Calculated properties

silver at a Σ7 (0001) twist boundary in hexagonal close-packed ruthenium, replacing Ru, 2.26 solute atoms per nm² by DFT (r2SCAN) (remark: the solute changed the boundary's structure) -> minimum Ag-Ru distance 2.51 Å, net atomic charge of the Ag solute from Bader analysis -0.10 e, change in grain boundary normal expansion with respect to the clean boundary 0.06 Å